Simulation summary

HSE06 on r²SCAN geometries predicts that a Zn atom (bonded to 4 O; 3.01 Å from the defect) at an O vacancy holding one H (charge +1; as H on metal; the missing O was bonded to 1 Ga and 2 Zn; nearest metals Ga at 1.9 Å, Zn at 2.0 Å, Zn at 2.8 Å, Zn at 3.0 Å and Zn at 3.3 Å) in non-crystalline In–Ga–Zn oxide with [In]:[Ga]:[Zn] = 2:1:1 (remark: such values missed their lab check; a learned potential made the glass) has a quadrupole coupling C_Q of ⁶⁷Zn of -19.7 MHz.

r²SCAN predicts that a free-standing 0.69 nm thick (112) film of Al3Ti in I4/mmm (D022 structure, 3 atomic layers, 300 K, current along [1-10]) (remark: not checked against measurements; magnetic here, unlike the bulk, perhaps spuriously; functionals differ widely on its moments) has a ballistic conductance per width (Fermi level shifted by -0.2 eV) of 4.35 G₀/nm, a ballistic conductance per width (Fermi level shifted by -0.1 eV) of 3.50 G₀/nm, a ballistic conductance per width (Fermi level shifted by +0.1 eV) of 3.25 G₀/nm and a ballistic conductance per width (Fermi level shifted by +0.2 eV) of 3.57 G₀/nm.

r²SCAN gives Cl on O's site in amorphous In-Ga-Zn oxide (In:Ga:Zn = 1:1:4) (at an O site originally bonded to Ga at 1.85 Å, Ga at 1.85 Å, Zn at 1.92 Å, Fermi level at the conduction band minimum, against ½Cl2 and ½O2) (remark: a learned potential made the glass; not checked against measurements; one site in one model) a formation energy (charge +1) of 2.05 eV.

r²SCAN gives an O atom (bonded to 4 In; 3.23 Å from the defect) at interstitial H (charge -1; as a hydroxyl; nearest metals In at 2.6 Å, In at 2.7 Å, In at 2.8 Å, In at 2.9 Å and In at 3.0 Å) in In₂O₃ (amorphous) (remark: such values missed their lab check; a learned potential made the glass; metals trap two of the electrons, and in HSE06 such forms are almost never as stable as charge +1; includes a lasting rearrangement of the glass) a quadrupole coupling C_Q of ¹⁷O of 3.53 MHz and a field-gradient asymmetry η of 0.58.

RPBE//rev-vdW-DF2 gives CH₂NC* → CH₂* + CN* on the N-terminated ε-TaN(101̄1) surface (remark: not checked against measurements) a reaction energy (each species adsorbed separately) of -0.82 eV.

HSE06-D3(BJ)//r²SCAN+rVV10 gives the reaction Ni(N2H4)* + 2 Cl* → Ni vacancy + NiCl2(N2H4)(g) at a top Ni atom (originally bonded to 5 Cl) on NiCl₂ (101̄4) surface (surface area of 1.44 nm² per cell) (remark: not checked against measurements) a desorption energy of the etch product of 3.28 eV.

r²SCAN on r²SCAN+rVV10 geometries gives AlN(0001), with three F for every four top Al atoms (remark: the slab has an unscreened polarization field) an electronic dielectric constant (in the middle of a thin slab, along its normal) of 4.3.

ωB97M-V//r²SCAN+rVV10 predicts that the reaction O-H* + Si2H6 → O-SiH2(SiH3)* + H2 on model SiOCH: methylated a-SiO₂, 2.8 Si-CH₃ nm⁻², 1.4 OH nm⁻² (A = 1.45 nm² per cell) (remark: r2SCAN+rVV10 missed its lab check on barriers; one patch of a glass that a learned potential made; the slab may have a lower form) has an activation barrier (from the adsorbed state) of 1.75 eV and a transition-state energy (relative to the separated reactants) of 1.27 eV.

HSE06 on r²SCAN geometries gives a Zn atom (bonded to 4 O; 3.45 Å from the defect) at an O vacancy holding one H (charge -1; as H on metal; the missing O was bonded to 2 In, 1 Ga and 1 Zn; nearest metals In at 2.0 Å, Zn at 2.0 Å, Ga at 2.5 Å, In at 2.6 Å and Zn at 3.1 Å) in non-crystalline In–Ga–Zn oxide with [In]:[Ga]:[Zn] = 1:3:6 (remark: such values missed their lab check; a learned potential made the glass; the structure isn't a minimum in HSE06; metals trap two of the electrons, and in HSE06 such forms are almost never as stable as charge +1; includes a lasting rearrangement of the glass) a quadrupole coupling C_Q of ⁶⁷Zn of 51.9 MHz.

ωB97M-V//ωB97X-D3(BJ) predicts that the gas-phase dissociative ionization e⁻ + Mo(NtBu)(NMe2) → Mo(NMe2) + NtBu⁺ (rearranged) + 2 e⁻ (remark: not checked against measurements) has a thermochemical threshold energy at 0 K of 10.61 eV.

LAK on r²SCAN geometries gives an O atom (bonded to 2 In and 2 Zn; 3.58 Å from the defect) at interstitial H (charge +1; as a hydroxyl; nearest metals In at 2.5 Å, In at 2.7 Å, In at 2.7 Å, Zn at 2.7 Å and Ga at 2.7 Å) in a-InGaZnO₄ model prepared by cooling at 3 K/ps (remark: such values missed their lab check; a learned potential made the glass; the sign means little, as η is near 1) a quadrupole coupling C_Q of ¹⁷O of 1.88 MHz.

RPBE//rev-vdW-DF2 predicts that a CN adsorbate layer on Si-terminated IrSi(011), indexed with b < a < c (in-plane cell area 1.57 nm²) (remark: not checked against measurements) has a mean formation energy per adsorbate (0.6 per nm², against CH4(g), NH3(g) and H2(g)) of 2.85 eV, a mean formation energy per adsorbate (2.5 per nm², against CH4(g), NH3(g) and H2(g)) of 2.82 eV, a mean formation energy per adsorbate (5.1 per nm², against CH4(g), NH3(g) and H2(g)) of 2.94 eV and a mean formation energy per adsorbate (10.2 per nm², against CH4(g), NH3(g) and H2(g)) of 3.22 eV.

a collision-limit estimate on ωB97M-V//PBE0-D3(BJ) predicts that the gas-phase reaction Hf(NMe2)3(hmds) → Hf(NMe2)3 + hmds (hmds: bis(trimethylsilyl)amido) (remark: not checked against measurements) has a log10 of an upper bound on the high-pressure rate constant in s⁻¹ (200 °C) of -32.8, a log10 of an upper bound on the high-pressure rate constant in s⁻¹ (300 °C) of -23.3 and a log10 of an upper bound on the high-pressure rate constant in s⁻¹ (400 °C) of -16.7.

binary-encounter-Bethe (BEB) theory on Hartree-Fock orbitals with an ωB97M-V threshold predicts that gaseous Hf(NEtMe)4 (name: tetrakis(ethylmethylamido)hafnium (TEMAH)) (remark: not checked against measurements; Hartree-Fock's electronic state may differ from DFT's) has a total electron-impact ionization cross section at 8 eV of 0.266 Å², a total electron-impact ionization cross section at 10 eV of 1.37 Å², a total electron-impact ionization cross section at 12 eV of 2.79 Å², a total electron-impact ionization cross section at 15 eV of 6.45 Å², a total electron-impact ionization cross section at 20 eV of 16.0 Å² and a total electron-impact ionization cross section at 30 eV of 30.6 Å².

ωB97M-V//ωB97X-D3(BJ) gives gaseous BMe2I (name: iododimethylborane) a change in the cation's energy on relaxing from the neutral's geometry of -0.12 eV.

r²SCAN+rVV10 gives Zn_Sn point defect in suspended monolayer SnO (remark: a further charge may be stable) a most stable charge with Fermi level in mid gap of 0.00 e.

ωB97M-V//ωB97X-D3(BJ) gives electron-induced heterolytic cleavage of gas-phase TeF into the Te cation and the F anion (remark: not checked against measurements) a thermochemical threshold energy at 0 K of 9.16 eV.

r²SCAN ΔSCF on r²SCAN+rVV10 geometries gives a C atom (in C4H9S; bonded to 2 H and 2 C; the higher in binding energy of 2 such) of reacted BuSH (split into C4H9S (on Mo) and H (on Mo)) on clean Mo(110) surface (adsorption density 0.89 nm⁻²) (remark: its lab check passed, but had no case like this; other products may be lower) a core-level C 1s binding energy (from the Fermi level, calibrated to one measured line) of 285.04 eV.

PBEsol with a finer k-mesh on r²SCAN+rVV10 geometries predicts that a shorted capacitor of tetragonal (P4mm) PbTiO3 (001) between SrO-ended SrRuO3(001) electrodes (17 cation planes thick, ending in TiO2, cubic perovskite SrRuO3 strained to fit the film, abrupt single-domain model) (remark: the same calculation in HSE06 missed its lab check; sensitive to spin; carriers spilled into the film in r2SCAN+rVV10, so barriers and fields reflect a pinned band edge, not the interface) has an electron barrier (interface that the polarization points away from) of 1.15 eV, an electron barrier (interface that the polarization points toward) of -0.08 eV, a hole barrier (interface that the polarization points away from) of 0.44 eV and a hole barrier (interface that the polarization points toward) of 1.66 eV.

HSE06 (partly with r²SCAN force constants) + T-matrix and Boltzmann transport gives a Sb-for-Ga substitution (SbGa) in zinc-blende gallium arsenide (defect charge +1, spin moment 1 μB, 1×10²⁰ defects per cm³, phonon-electron scattering not included) (remark: the same calculation in r2SCAN missed its lab check on dopants that give free carriers; the defect's scattering is probably a little low; leaves out scattering by the defect's spin or reorientation; from a small supercell, whose images affect the defect strongly) a lattice thermal conductivity at 300 K (with only the defect's force-constant change) of 22.1 W/(m K).

PBE0-D3(BJ) predicts that the gas-phase reaction WOCl4(thf) → WOCl4 + THF (thf: tetrahydrofuran) has a W-O distance to the leaving ligand in the reactant of 2.365 Å, a total Wiberg-Mayer bond order to the leaving ligand of 0.21, a relaxed force constant of the bond that breaks of 63 N/m, a Bader charge on the leaving ligand in the reactant of 0.05 e and an electronic dissociation energy to unrelaxed fragments of 108 kJ/mol.

harmonic transition-state theory on RPBE//rev-vdW-DF2 predicts that the elementary step CH₃OH* → CH₃* + OH* on Si-terminated PtSi(011) (b < a < c setting) has a log10 of the forward rate constant in s⁻¹ (200 °C) of 6.7, a log10 of the forward rate constant in s⁻¹ (300 °C) of 7.9, a log10 of the forward rate constant in s⁻¹ (400 °C) of 8.8, a log10 of the backward rate constant in s⁻¹ (300 °C, per site at unit coverages) of -15.3 and a log10 of the reaction probability per collision from the gas (300 °C) of -6.7.

a collision-limit estimate on CCSD(T)//PBE0-D3(BJ) predicts that the gas-phase reaction InCl2(OtBu) → InCl2 + OtBu (remark: not checked against measurements) has a log10 of an upper bound on the high-pressure rate constant in s⁻¹ (200 °C) of -14.1, a log10 of an upper bound on the high-pressure rate constant in s⁻¹ (300 °C) of -8.2 and a log10 of an upper bound on the high-pressure rate constant in s⁻¹ (400 °C) of -4.0.

r²SCAN+rVV10//rev-vdW-DF2 gives the surface reaction C₂H₂(ads) + O(ads) → CHC(ads) + OH(ads) on Co(0001) (remark: the same calculation in rev-vdW-DF2 missed its lab check) an activation barrier from the separately adsorbed reactants of 1.37 eV.

ωB97X-D3(BJ) predicts that the protonolysis reaction MoBr₄(g) + HI(g) → MoBr₃I(g) + HBr(g) has a Mo-Br distance (reacting bond in the first reactant) of 2.36 Å, a Mo-Br Mayer bond order (reacting bond in the first reactant) of 1.17, a Hirshfeld charge on the Mo in the first reactant of 0.49 e, a H-I distance (reacting bond in the second reactant) of 1.61 Å and a H-I Mayer bond order (reacting bond in the second reactant) of 0.99.

r²SCAN+rVV10 gives polar orthorhombic (Pca21) HfO₂ with Lu on 3.12% of the cation sites and Nb on 3.12% of the cation sites (σ = 0, Hf₃₀LuNbO₆₄ SQS (one configuration), homogeneous P reversal through P4_2/nmc) (remark: not checked against measurements) a switching barrier of 77.6 meV per formula unit, an energy of the reversed state relative to the start, with the dopants left in place of -1.1 meV per formula unit and a spontaneous polarization (half the charge switched along c) of 53.9 μC/cm².

GGA-PBEsol gives H hopping between interstitial positions in c-boron nitride (path: the lowest for long-range travel, charge -1) (remark: not checked against measurements) a lowest principal value of the saddle's elastic dipole less the ground state's orientation average (positive if it expands the crystal) of -11.7 eV, a middle principal value of the saddle's elastic dipole less the ground state's orientation average (positive if it expands the crystal) of -1.8 eV and a highest principal value of the saddle's elastic dipole less the ground state's orientation average (positive if it expands the crystal) of 28.4 eV.

HISS predicts that STHs (O-O peroxide defect, q = +2) in a-Ga-Zn-O (Ga/Zn = 2/1) (on atoms up to a few Å from a valence-band-edge O atom initially bound to Zn (1.86 Å), Zn (1.87 Å) and Zn (1.90 Å)) (remark: a learned potential made the glass; not checked against measurements, and a related check on crystals missed; one site in one model) has a transition level below conduction band (+2/0) of 2.89 eV and a transition level above valence band (+2/0) of 0.91 eV.

harmonic transition-state theory on RPBE//rev-vdW-DF2 gives Ru(101̄5): cyclo[C(CH₂CH₃)CH₂CH₂CH₂CHCH]* → cyclo[C(CH₂CH₃)CH₂CH₂CHCHCH]* + H* a log10 of the forward rate constant in s⁻¹ (200 °C) of 11.4, a log10 of the forward rate constant in s⁻¹ (300 °C) of 11.8, a log10 of the forward rate constant in s⁻¹ (400 °C) of 12.1 and a log10 of the backward rate constant in s⁻¹ (300 °C, per site at unit coverages) of 7.2.

r²SCAN+rVV10 predicts that an unsupported (100) nanosheet comprising 4 cationic layers of m-HfO₂ (P21/c) (uncovered surfaces) (remark: not checked against measurements) has a surface stress along the cell's 5.18 Å edge (positive if tensile) of 0.72 N/m, a surface stress perpendicular to the cell's 5.18 Å edge (positive if tensile) of -0.34 N/m and a magnitude of the shear surface stress along the cell's 5.18 Å edge of 0.00 N/m.

harmonic transition-state theory on rev-vdW-DF2 predicts that the reaction of adsorbed NH₃ with adsorbed Cl to form adsorbed NH₂ and adsorbed HCl on the Si-terminated (111) facet of CoSi₂ (remark: this method missed its lab check on barriers; a lower minimum lies just before the saddle) has a log10 of the forward rate constant in s⁻¹ (200 °C, per site at unit coverages) of 3.0, a log10 of the forward rate constant in s⁻¹ (300 °C, per site at unit coverages) of 4.8 and a log10 of the forward rate constant in s⁻¹ (400 °C, per site at unit coverages) of 6.1.

harmonic transition-state theory on RPBE//rev-vdW-DF2 predicts that bond scission in MoO(H₂O)(NH₂)* to give MoO(NH₂)* and H₂O* on a β-Mo₂N(001) slab terminated by Mo and N atoms (remark: the saddle is mainly another motion than the bond's breaking) has a log10 of the forward rate constant in s⁻¹ (200 °C) of 10.1, a log10 of the forward rate constant in s⁻¹ (300 °C) of 10.7, a log10 of the forward rate constant in s⁻¹ (400 °C) of 11.1 and a log10 of the backward rate constant in s⁻¹ (300 °C, per site at unit coverages) of 10.5.